DFT results

Compound & Space group & Case & Functional & Theoretical band gap E$_g$ [eV] \\
\hline
Li1 Nb1 S3(11$\bar{2}$0) surface & R3c & 9.5 Å film & HSE06@PBE & 2.3 \\
CoGa & - & (110) film, about 12 Å thick, with Al for the outermost Ga & DFT (PBEsol) & 0.0 \\
Ca1 Cd2 La1(110) surface & Fm$\bar{3}$m & 5.4 Å film & r2SCAN meta-GGA & 0.0 \\
Mo1 Se3 Y1 & P3m1 & 2D sheet, 2 layers & DFT-LDA & 0.0 \\